Computed values

According to r²SCANh, livingstonite (HgSb4S8) has a lattice constant a of 22.011 Å, a lattice constant b of 4.138 Å, a lattice constant c of 30.395 Å and a cell angle β of 103.65 degrees.